Computed values

## HfTiO4 (Pc), +2.4% uniaxial strain along [010]
DFT-PBE results
remark: doubtful: the result may have an error that comes from the set-up or the analysis
maximum distance from O to its first-shell neighbors: 2.188 Å

## KNbO3 (P4mm)
hybrid DFT (HSE06) results
calculated Eg^dir: 3.699 eV